DFT results

r2SCAN predicts that HfPd6Au (space group P4/mmm) has a volume per atom of 16 A^3/atom.

r2SCAN+U gives Ni4AmO8 (space group C2/m) a shortest Ni–O bond length of 1.87 Å and a shortest Am–O bond length of 2.23 Å.

r2SCAN predicts that K3Ce2NpN6 (space group C2/m) has a convex hull distance ΔE_hull of 23 meV/atom, a cohesive energy of the solid of 4.66 eV atom⁻¹, a theoretical density of 5.72 g/cm³ and a formation energy per atom including spin-orbit coupling of -1.058 eV atom⁻¹.

r2SCAN predicts that Ba8Ag5Au (space group I-4) has a N(EF) of 0.99 per eV per atom.

r2SCAN+rVV10 predicts that PuI2 (space group P63mc) has a partial DOS of Pu 6d states at EF per eV and Pu atom of 0.076, a partial DOS of Pu 5f states at EF per eV and Pu atom of 1.67 and a partial DOS of I 5p states at EF per eV and I atom of 0.056.

r2SCAN shifted to the HSE06 gap predicts that RuOsSb4 (space group P2/m) has a refractive index extrapolated to infinite wavelength of 4.16, an ion-clamped dielectric constant of 17.3, an index of refraction n for 589 nm light of 4.62, an optical birefringence (λ → ∞) of 0.663, a refractive-index anisotropy at 589 nm of 0.846 and a photon energy at which the direct absorption coefficient reaches 1 μm⁻¹ of 1.21 eV.

r2SCAN predicts that LiIr5Be6 (space group Immm) has an absorptive part ε2 of the interband dielectric function averaged from 800 to 2500 nm of 31.

r2SCAN+U gives KCr3F9 (space group Amm2) an electric field gradient Vzz at K of 0.50 ×10²¹ V/m², a (Vxx − Vyy)/Vzz at the K site of 0.31, a K NQCC (absolute value) of 0.724 MHz and a highest zero-field quadrupole resonance frequency of the K nuclei of 0.367 MHz.

r2SCAN predicts that MnPd4PtAs (space group P4/mmm) has a magnetic moment on the manganese atom of 4.24 μ_B, a magnetic moment on the palladium atom of 0.06 μ_B and a magnetic moment on the platinum atom of 0.14 μ_B.

r2SCAN predicts that ScGeF7 (space group P21/m) has a theoretical density of 3.80 g/cm³.

r2SCAN + spin-orbit coupling gives CeCo9Si4 (space group I4/mcm) a μ₀M_spin of 0.74 T.

r2SCAN+rVV10 gives MnAuTe4 (space group P2/m) a volume per atom of 28 A^3/atom.

r2SCAN gives Ag3Zr2F14 (space group P-1) a shear modulus of 20.0 GPa, a Young's modulus E of 50.7 GPa, a Poisson ratio (ν) of 0.27, a theoretical density of 4.53 g/cm³, a bulk modulus under hydrostatic loading of 33.0 GPa and an AU of 9.6.

r2SCAN+U gives iron(II) dihydrogen diphosphate (FeH2P2O7) (space group C2/c) an electron effective mass along a direction 3° from [001] of 35 m₀.

r2SCAN predicts that PdSnAs2 (space group C2/m) has a small-sphere absorption in water over the 400–700 nm range of 12 μm²/μm³ and a small-sphere absorption in water over the 700–1350 nm range of 4.2 μm²/μm³.

r2SCAN gives CaBeB2O5 (space group P21/c) a density of states effective mass for electrons of 0.92 m₀, an effective conduction band density of states (300 K) of 2.2e+19 per cm³, an energy separation between the two lowest conduction bands of 0.00 eV, a mh of 7.3 m₀, a hole DOS mass mdh of 11 m₀ and an effective density of states in the valence band at 300 K of 9e+20 per cm³.

r2SCAN gives NbNi4Al3 (space group R-3m) a Nb 4d orbital occupancy per atom of 4.4, an occupied Nb 4d band centre relative to EF of -3.16 eV, a Ni 3d orbital occupancy per atom of 8.9, an occupied Ni 3d band centre relative to EF of -2.41 eV, an Al 3p orbital occupancy per atom of 2.4 and an occupied Al 3p band centre relative to EF of -4.18 eV.

r2SCAN gives HfZr4Ru5 (space group P4/mmm) a DOS at EF with SOC of 0.26 per eV per atom and a binding energy per atom relative to free atoms (SOC included) of 6.64 eV atom⁻¹.

r2SCAN+U predicts that Mg2SnVO6 (space group P1) has a magnetic Curie temperature of 12 K, a mean-field transition temperature TMF of 15 K, a Weiss temperature of 15 K, a magnon band width of 12 meV, a spin-wave stiffness constant D of 37 meV Å² and an Aex of 0.14 pJ/m.

r2SCAN+rVV10 gives potassium hexachlorocadmate (K4CdCl6) (space group R-3c) a bulk modulus K of 22 GPa.

r2SCAN+rVV10 predicts that DyTmAg2Te4 (space group Cmm2) has an E_f of -1.1 eV atom⁻¹.

r2SCAN gives Ca5Zn3 (space group P4/mmm) a mean Bader charge on calcium atoms of 1.18 e and a mean Bader charge on zinc atoms of -1.96 e.

r2SCAN predicts that AcAlSeO6 (space group P312) has a r²SCAN bandgap excluding SOC of 3.35 eV.

r2SCAN+rVV10 gives C5H14N2O7Se2V (space group P21) an in-plane hole mass of 1.8 m₀, a hole DOS mass mdh of 2.6 m₀, an effective density of states in the valence band at 300 K of 1e+20 per cm³, a ΔE to next VB (same spin) of 0.19 eV and an energy offset to the valence-band maximum of the other spin channel of 2.01 eV.